Simulation summary

Compound & Space group & System & Method & Result \\
\hline
TiCoNiCu & P4mm & (110) surface, 6.3 Å film & DFT-LDA & density of states within about 0.2 eV of the Fermi level 0.959 states/eV per atom; spin polarisation near the Fermi level -20.67 %; largest spin moment on one atom 0.383 μB \\
SrAu$_{5}$Zn & I$\bar{4}$m2, No. 119 & - & r2SCAN-L & density of states within about 0.2 eV of the Fermi level 0.362 states/eV per atom \\
(100) Sr$_{2}$Pd$_{2}$Bi$_{3}$ surface & C2/m, No. 12 & 15.9 Å film & HSE06 hybrid DFT & density of states within about 0.2 eV of the Fermi level 0.269 states/eV per atom \\
TaTe2Br2 & C2/m & - & GGA-PBEsol & density of states within about 0.2 eV of the Fermi level 0.382 states/eV per atom; shear modulus (Hill average) 15.90 GPa; Young's modulus (Hill average) 40.67 GPa; Poisson's ratio (Hill average) 0.279; longitudinal speed of sound in a polycrystal 2.678 km/s; transverse speed of sound in a polycrystal 1.483 km/s \\
(100) GdRuSi surface & P4/nmm, No. 129 & 6.3 Å film & GGA-PBEsol & density of states within about 0.2 eV of the Fermi level 0.763 states/eV per atom; spin polarisation near the Fermi level -9.04 %; largest spin moment on one atom 6.820 μB \\
Zr4PtSi & P4/mcc & (101) surface, 8.3 Å film & GGA-PBEsol & density of states within about 0.2 eV of the Fermi level 1.032 states/eV per atom \\
Hf$_{3}$Zr$_{2}$C$_{2}$N$_{3}$ & I4mm, No. 107 & - & r2SCAN meta-GGA & density of states within about 0.2 eV of the Fermi level 0.236 states/eV per atom \\
(11$\bar{2}$0) PtPdNi$_{2}$ surface & R$\bar{3}$m, No. 166 & 6.7 Å film & HSE06 hybrid DFT & density of states within about 0.2 eV of the Fermi level 0.260 states/eV per atom; spin polarisation near the Fermi level 20.38 %; largest spin moment on one atom 1.286 μB \\